Calculated properties

orthorhombic MgSnN2 by DFT-r2SCAN => constant-volume temperature coefficient of the bandgap at 300 K -0.33 meV/K, electron-phonon zero-point renormalization of the band gap (fixed lattice) -173 meV, explicit electron-phonon contribution to the E_g shift at 300 K (zero-point plus thermal) -229 meV
CdGeP2 chalcopyrite by DFT-r2SCAN => constant-volume temperature coefficient of the bandgap at 300 K -0.24 meV/K, electron-phonon zero-point renormalization of the band gap (fixed lattice) -47 meV, explicit electron-phonon contribution to the E_g shift at 300 K (zero-point plus thermal) -95 meV
MgGeAs2 (I-42d) by DFT-r2SCAN => lattice dilation term of the bandgap temperature coefficient at 300 K -0.11 meV/K, implicit (lattice dilation) part of the zero-point bandgap correction -30 meV, ΔE_g(300 K) from thermal expansion (incl. zero-point) -46 meV
ZnTe (F-43m) by DFT-r2SCAN => constant-volume temperature coefficient of the bandgap at 300 K -0.33 meV/K, electron-phonon zero-point renormalization of the band gap (fixed lattice) -37 meV, explicit electron-phonon contribution to the E_g shift at 300 K (zero-point plus thermal) -116 meV
ZnScRhO4 (Imma) by DFT-r2SCAN => lattice dilation term of the bandgap temperature coefficient at 300 K -0.04 meV/K, implicit (lattice dilation) part of the zero-point bandgap correction -14 meV, ΔE_g(300 K) from thermal expansion (incl. zero-point) -20 meV
ordered Mg0.25Hg0.5Cd0.25S (I-42m) by DFT-r2SCAN => constant-volume temperature coefficient of the bandgap at 300 K -0.19 meV/K, electron-phonon zero-point renormalization of the band gap (fixed lattice) -86 meV, explicit electron-phonon contribution to the E_g shift at 300 K (zero-point plus thermal) -113 meV
Li7TaO6 (R3) by DFT-r2SCAN => lattice dilation term of the bandgap temperature coefficient at 300 K -0.07 meV/K, implicit (lattice dilation) part of the zero-point bandgap correction -26 meV, ΔE_g(300 K) from thermal expansion (incl. zero-point) -37 meV
β-K2SO4-type Ba2SiO4 by DFT-r2SCAN => slope of E_g(T) at T = 300 K -1.19 meV/K, energy gap shift due to zero-point motion -534 meV, band-gap renormalisation ΔE_g at T = 300 K -757 meV, temperature-induced bandgap shift from 0 K to 300 K -223 meV, average electronic contribution to the dielectric constant 3.30
Cu2InBS4 (I-4) by DFT-r2SCAN => lattice dilation term of the bandgap temperature coefficient at 300 K -0.13 meV/K, implicit (lattice dilation) part of the zero-point bandgap correction -38 meV, ΔE_g(300 K) from thermal expansion (incl. zero-point) -60 meV
ordered CdGeAs0.5P1.5 (C2) by DFT-r2SCAN => lattice dilation term of the bandgap temperature coefficient at 300 K -0.09 meV/K, implicit (lattice dilation) part of the zero-point bandgap correction -29 meV, ΔE_g(300 K) from thermal expansion (incl. zero-point) -41 meV
CoSbS (Pbca) by DFT-r2SCAN => slope of E_g(T) at T = 300 K -0.23 meV/K, energy gap shift due to zero-point motion -42 meV, band-gap renormalisation ΔE_g at T = 300 K -87 meV, temperature-induced bandgap shift from 0 K to 300 K -45 meV, average electronic contribution to the dielectric constant 21.90
BaErCuSe3 (Cmcm) by DFT-r2SCAN (remark: 4f levels left out) => constant-volume temperature coefficient of the bandgap at 300 K -0.23 meV/K, electron-phonon zero-point renormalization of the band gap (fixed lattice) -76 meV, explicit electron-phonon contribution to the E_g shift at 300 K (zero-point plus thermal) -122 meV